Calculated properties

Si0.5Ge0.5(100)-(2×1), with one H on each dimer atom, recoil ejection of SiH from the surface, kick along the outward normal to the group SiH as a whole, which has 2 Si-Ge and 1 Si-Si bonds to the surface and whose Si lies 1.50 Å below the highest atom, 1.22 nm² cell at 0 K
functional: r2SCAN molecular dynamics
remark: not checked against measurements
outward kinetic energy left to the SiH once it has escaped (estimated after a recoil of 8.925 eV): 0.27 eV
outward kinetic energy left to the SiH once it has escaped (estimated after a recoil of 9.195 eV): 0.95 eV
outward kinetic energy left to the SiH once it has escaped (estimated after a recoil of 9.761 eV): 1.66 eV